## orthorhombic ordered Ba₀.₅Sr₀.₅ZnOS (010) surface (Amm2), 3.9 Å film
DFT (PBEsol) results
average nearest-neighbor distance: 2.112 Å
slab thickness d between the centres of the outermost atoms: 3.436 Å
minimum distance between any two atoms: 1.860 Å

## monoclinic ordered GeS₀.₁₂₅Se₀.₆₂₅Te₀.₂₅ (Pm)
GLLB-SC results
electron effective mass m*: 0.24 m₀

## HfSiO4 (I41/amd), (110) surface, 9.3 Å film
r2SCAN meta-GGA results
remark: doubtful: it includes the strain energy of another functional's geometry
surface energy σ: 1.52 J m-2

## orthorhombic AgCu₅Sn₂ (Pmm2)
DFT (PBEsol) results
density of states N(E) averaged over approximately EF ± 0.4 eV: 0.254 states/eV per atom

## orthorhombic ordered LiGaTe₁.₅Se₀.₅ (Fmm2)
DFT (PBEsol) results
formation energy: -0.63 eV atom⁻¹

## trigonal ordered Sn₀.₂₅Ge₀.₃₇₅Si₀.₃₇₅ (P3m1), arsenic-on-germanium substitution (AsGe) (site 3 of 3), 1 in 12
r2SCAN+D3(BJ) results
remark: doubtful: it includes the strain energy of another functional's geometry
ΔE_sub: -0.03 eV

## 1T-HfS₂ (P-3m1)
PET-OMat-S+D3(BJ) (machine-learned potential) results
volume per atom: 21.5 A^3/atom

## SnGeBi4Se8, sheet
DFT (PBEsol) results
formation energy: -0.32 eV atom⁻¹

## 2H-WSSe (P6₃mc)
PET-MAD-S 1.6+D3(BJ) (machine-learned potential) results
volume per atom: 19.3 A^3/atom

## rhombohedral ordered Sn₀.₅Ge₀.₅S₀.₅Te₀.₅ (11-20) surface (R3m), 8.2 Å film
DFT (PBEsol) results
ionization potential (IP): 4.71 eV

## PtS₂, aluminum-on-platinum substitution (AlPt) in a sheet, 8.33% Al
DFT (PBEsol) results
max. atomic spin moment ms: 0.026 μ_B

## orthorhombic ordered Ga₀.₄Al₀.₆P₀.₄As₀.₆ (100) surface (Imm2), 6.0 Å film
DFT (PBEsol) results
ionization potential (IP): 5.43 eV

## tetragonal Hf₈N₅ (P-4m2), neutral nitrogen-site vacancy (VN) (site 1 of 4), 26-atom cell
AM05 results
density of states N(E) averaged over approximately EF ± 0.4 eV: 0.522 states/eV per atom

## monoclinic ordered Sn₀.₅Si₂.₅N₄ (Pm)
DFT-LDA results
remark: doubtful: it includes the strain energy of another functional's geometry
formation energy: -1.17 eV atom⁻¹

## orthorhombic Ga₂AlAs₃ (010) surface (Imm2), 6.0 Å film
HSE06@PBE results
ionization potential (IP): 5.65 eV

## orthorhombic Sb₂SeSI₂ (Pmc2₁)
PBE+D3(BJ) results
electron effective mass m*: 0.31 m₀